Simulation summary

crystal & case & functional & remark & Arrhenius E$_{a}$ of the reaction from the adsorbed state at 400 °C [eV] & log10 of the first-order rate constant for reaction of the adsorbed species, in s⁻¹, at 400 °C & log₁₀ of the forward reaction rate per surface site (s⁻¹) at 400 °C, back reaction ignored \\
\hline
clean TiN(100) & reaction Si2Cl6 → Si(SiCl3)Cl2* + Cl* at a full inhibitor layer of butanethiol (bound by BuSH → C4H9S* + ½ H2; 5.6 per nm²), less one molecule per cell,, surface cell area 1.78 nm², p = 10 Pa & transition-state theory on rev-vdW-DF2//r²SCAN+rVV10 & not checked against measurements; from a constrained structure, not a true saddle; the inhibitors move aside, over an unknown barrier; the reference layer relaxed to a lower form; the top may be a constrained point on the way into the layer; with estimated vibrations & 1.41 & 1.2 & -9.6 \\